Calculated properties

formula, case, method, remark, result
In-Ga-O in the amorphous phase (In:Ga at. ratio 1:1), "O atom (bonded to 2 In and 1 Ga; 3.58 Å from the defect) at an O vacancy (charge +2; the missing O was bonded to 2 In and 1 Ga; nearest metals In at 2.1 Å, In at 2.7 Å, Ga at 3.0 Å, Ga at 3.0 Å and Ga at 3.2 Å)", LAK on r2SCAN geometries, such values missed their lab check; a learned potential made the glass; includes a lasting rearrangement of the glass, electric quadrupole coupling constant C_Q of the O-17 nucleus 5.52 MHz
In-Ga-O in the amorphous phase (In:Ga at. ratio 1:5), "O atom (bonded to 1 In and 2 Ga at 1.80 to 2.23 Å), defect-free, melt-quenched sample 4", r2SCAN with semicore states, such values missed their lab check; a learned potential made the glass, electric quadrupole coupling constant C_Q of the O-17 nucleus 5.09 MHz
Ga-Zn-O in the amorphous phase (Ga:Zn at. ratio 2:1), "O atom (bonded to 2 Ga and 1 Zn; 3.99 Å from the defect) at interstitial H (charge +1; as a hydroxyl; nearest metals Ga at 2.3 Å, Zn at 2.6 Å, Zn at 2.6 Å, Ga at 3.0 Å and Zn at 3.3 Å)", HSE06 on r2SCAN geometries, such values missed their lab check; a learned potential made the glass, electric quadrupole coupling constant C_Q of the O-17 nucleus 2.68 MHz
a-In–Ga–Zn–O with cation ratio In:Ga:Zn = 1:2:1, "O atom (bonded to 1 In and 2 Ga; 3.52 Å from the defect) at interstitial H (charge +1; as a hydroxyl; nearest metals Ga at 2.4 Å, Ga at 2.4 Å, Zn at 2.6 Å, Zn at 2.7 Å and In at 2.8 Å)", LAK on r2SCAN geometries, such values missed their lab check; a learned potential made the glass, electric quadrupole coupling constant C_Q of the O-17 nucleus 5.09 MHz
a-In–Ga–Zn–O with cation ratio In:Ga:Zn = 2:1:3, "O atom (bonded to 1 In, 1 Ga and 1 Zn; 2.20 Å from the defect) at interstitial H (charge -1; as H on metal; nearest metals Zn at 1.6 Å, Zn at 1.7 Å, Ga at 2.5 Å, Zn at 2.5 Å and Ga at 3.0 Å)", r²SCAN, such values missed their lab check; a learned potential made the glass; usually not the lowest form at this charge, electric quadrupole coupling constant C_Q of the O-17 nucleus 6.02 MHz; ηQ 0.11
Ga-Zn-O in the amorphous phase (Ga:Zn at. ratio 1:2), "O atom (bonded to 1 Ga and 2 Zn at 1.84 to 1.90 Å), defect-free, melt-quenched sample 3", LAK on r2SCAN geometries, such values missed their lab check; a learned potential made the glass, electric quadrupole coupling constant C_Q of the O-17 nucleus 4.82 MHz
In-Ga-O in the amorphous phase (In:Ga at. ratio 2:1), "O atom (bonded to 4 In; 3.78 Å from the defect) at interstitial H (charge -1; as a hydroxyl; nearest metals In at 2.4 Å, Ga at 2.4 Å, In at 2.6 Å, In at 2.6 Å and In at 3.1 Å)", LAK on r2SCAN geometries, "such values missed their lab check; a learned potential made the glass; metals trap two of the electrons, and in HSE06 such forms are almost never as stable as charge +1; includes a lasting rearrangement of the glass", electric quadrupole coupling constant C_Q of the O-17 nucleus 1.89 MHz
In-Zn-O in the amorphous phase (In:Zn at. ratio 1:1), "O atom (bonded to 2 In and 2 Zn at 1.97 to 2.31 Å), defect-free, melt-quenched sample 5", LAK on r2SCAN geometries, "such values missed their lab check; a learned potential made the glass; the sign means little, as η is near 1", electric quadrupole coupling constant C_Q of the O-17 nucleus 2.24 MHz